Simulation summary

Calculations on a (110) slab of CoTi₂Se₄ (C2/m, monoclinic) (slab thickness = 10.0 Å) with PBEsol+DMFT yield a largest lasting magnetic moment of any d shell in the paramagnetic regime of 1.173 μB, an instantaneous d-shell moment (maximum over sites) of 1.646 μB and a m*/m_band of 3.041.
With PBEsol+DMFT, we obtain for TaMoIr₂Co₄ (Amm2, orthorhombic) a largest lasting magnetic moment of any d shell in the paramagnetic regime of 0.340 μB and an instantaneous d-shell moment (maximum over sites) of 1.773 μB.
With PBEsol+DMFT, we obtain for MnGaGe (P4/nmm, tetragonal) a largest lasting magnetic moment of any d shell in the paramagnetic regime of 2.410 μB and an instantaneous d-shell moment (maximum over sites) of 2.900 μB.
Calculations on As substituting for P (9-fold site) in CrNiP (P-62m) (1 in 9) with PBEsol+DMFT yield a largest lasting magnetic moment of any d shell in the paramagnetic regime of 2.546 μB and an instantaneous d-shell moment (maximum over sites) of 3.071 μB.
With PBEsol+DMFT, we obtain for NbAu₆Ni (P4/mmm, tetragonal) a largest lasting magnetic moment of any d shell in the paramagnetic regime of 1.000 μB, an instantaneous d-shell moment (maximum over sites) of 2.025 μB and a m*/m_band of 1.604.
Calculations on Fe₃Ga (Cmcm, orthorhombic) with PBEsol+DMFT yield a largest lasting magnetic moment of any d shell in the paramagnetic regime of 1.468 μB, an instantaneous d-shell moment (maximum over sites) of 2.186 μB and a m*/m_band of 3.848.
Calculations on Ni3Bi2Se2 (I213) with PBEsol+DMFT yield a largest lasting magnetic moment of any d shell in the paramagnetic regime of 0.026 μB and an instantaneous d-shell moment (maximum over sites) of 0.976 μB.
Calculations on a Va_{Ir}⁰ center in VFeIrRh (I-4m2, tetragonal) (supercell of 32 atoms) with PBEsol+DMFT yield a largest lasting magnetic moment of any d shell in the paramagnetic regime of 1.790 μB and an instantaneous d-shell moment (maximum over sites) of 2.376 μB.